Computed values

an O vacancy near the interface of amorphous Al2O3 on monolayer MoS2, 1.5 Å into the amorphous Al2O3 from interface 1, at a site bonded to 3 Al | TASK (remark: one site in one model; one charge is only metastable; a charge may be bound only by the small cell; the same calculation in HSE06 missed its lab check) | Fermi level at the +1/0 charge-state crossover, relative to the monolayer MoS<sub>2</sub> VBM: 2.06 eV
an O vacancy near the interface of amorphous SiO2 on monolayer MoS2, 5.5 Å into the amorphous SiO2 from interface 2, at a site bonded to 2 Si | TASK (remark: one site in one model; one charge is only metastable; the same calculation in HSE06 missed its lab check) | Fermi level at the +1/0 charge-state crossover, relative to the monolayer MoS<sub>2</sub> VBM: -1.74 eV
Hf on Mo's site near the interface of amorphous HfO2 on monolayer MoS2, 3.0 Å into the monolayer MoS2 from interface 2, at a site bonded to 6 S | HSE06+D3(BJ) (remark: one site in one model; a broken-symmetry spin state) | Fermi level at the +1/0 charge-state crossover, relative to the monolayer MoS<sub>2</sub> VBM: 0.15 eV | trap depth ε(+1/0) below the monolayer MoS<sub>2</sub> CBM: 1.97 eV | +1/0 trap level above the valence band edge of amorphous HfO<sub>2</sub>: 1.06 eV | separation between the amorphous HfO<sub>2</sub> conduction-band edge and the +1/0 trap level, E<sub>C</sub> − E<sub>t</sub>: 4.49 eV | Fermi level at the 0/-1 charge-state crossover, relative to the monolayer MoS<sub>2</sub> VBM: 0.68 eV | trap depth ε(0/-1) below the monolayer MoS<sub>2</sub> CBM: 1.44 eV